{"formula": "TaNb4VN6", "sg": "R3", "case": "neutral missing Nb atom (site 2 of 2), supercell size: 48 atoms", "xc": "PBEsol+DMFT", "maximum long-time d-shell magnetic moment in the paramagnetic phase [Bohr magnetons]": 0.579, "maximum short-time (τ = 0) d-shell moment [Bohr magnetons]": 1.780}
{"formula": "GdTaO4", "sg": "P2/c", "case": "C substituting for O (3-fold site), 12.5% C", "xc": "HSE", "computed energy separation between the highest filled and lowest empty states [eV]": 2.090, "total magnetization of the cell [Bohr magnetons]": 16, "largest on-site spin moment [Bohr magnetons]": 6.968}
{"formula": "HfSn4S3Se7", "sg": "P3m1", "xc": "r²SCAN+rVV10", "unit cell dimension a [Å]": 3.761, "cell parameter along the c axis [Å]": 30.72}
{"formula": "Mn3IrSi", "sg": "P213", "case": "(110) surface, 8.8 Å film", "xc": "HSE", "net magnetization [μ_B/atom]": 2.38}
{"formula": "InBiSe2", "sg": "R3m", "case": "neutral Bi interstitial, 28-atom cell, from the pure elements", "xc": "WC", "remark": "doubtful: it includes the strain energy of another functional's geometry", "formation enthalpy [eV]": 0.64}
{"formula": "PbCd3S4", "sg": "Pm", "xc": "HSE", "computed largest eigenvalue gap in the neighborhood of the Fermi level [eV]": 1.801, "computed energy separation between the highest filled and lowest empty states [eV]": 1.801}
{"formula": "ZnCd3Se4", "sg": "Amm2", "xc": "r²SCAN", "strong-absorption edge at α = 10 × 10⁴ cm⁻¹ [eV]": 2.949, "index of refraction at 193 nm": 2.164, "absorption index k at 193 nm": 1.596}
{"formula": "half-Heusler HfRuSb", "xc": "DFT-LDA", "density of states N(E) averaged over approximately EF ± 0.2 eV [states/eV per atom]": 1.251, "average electron speed at the Fermi level [10⁵ m/s]": 2.935}
{"formula": "Zr2CoS4", "sg": "Cm", "xc": "OFR2", "density of states N(E) averaged over approximately EF ± 0.4 eV [states/eV per atom]": 0.337, "spin polarisation of the electronic states near the Fermi level [%]": -70.71, "largest on-site spin moment [Bohr magnetons]": 1.060}
{"formula": "SrPd2In", "sg": "R-3m", "xc": "SevenNet-0 (machine-learned potential)", "bulk elastic modulus [GPa]": 59}
{"formula": "TaCl3Br", "sg": "Immm", "xc": "r²SCAN+D3(BJ)", "unit cell dimension a [Å]": 6.860, "lattice parameter b [Å]": 8.134, "cell parameter along the c axis [Å]": 9.339}
{"formula": "ScHfAg(001) slab", "sg": "Pnma", "case": "d_slab = 18.1 Å", "xc": "r²SCAN", "average nearest-neighbor distance ⟨dNN⟩ [Å]": 2.955, "film thickness (nucleus to nucleus) [Å]": 16.16, "shortest interatomic distance [Å]": 2.912}
{"formula": "SnHg3S4(100) slab", "sg": "I-42m", "case": "d_slab = 12.0 Å", "xc": "GGA-PBEsol", "surface energy per unit area [J/m^2]": 0.27}
{"formula": "NiSn(10-11) slab", "sg": "P6/mmm", "case": "d_slab = 8.3 Å", "xc": "HISS", "density of states N(E) averaged over approximately EF ± 0.2 eV [states/eV per atom]": 0.459}
{"formula": "Mn3Fe", "sg": "P63/mmc", "case": "(10-11) surface, 11.5 Å film", "xc": "MEAM (force field)", "surface energy per unit area [J/m^2]": 1.79}
{"formula": "HfMo2N3", "sg": "P6322", "case": "neutral interstitial O, 36-atom cell, μi = μi(pure element)", "xc": "OFR2", "remark": "doubtful: it includes the strain energy of another functional's geometry", "formation enthalpy [eV]": 2.12}